Simulation summary

formula	space group	functional	net magnetic moment μ [μB/atom]
Rb2MnSnO4	I-4	r²SCAN+U	0.0
Eu2VO4(CO3)	P-1	r2SCAN	1.2
Ca3Ni2Zn2Sb4 (calcium nickel zinc antimonide)	P-3m1	r2SCAN	0.1
KCoH3 (potassium cobalt hydride)	P6_3/mmc	r2SCAN	0.0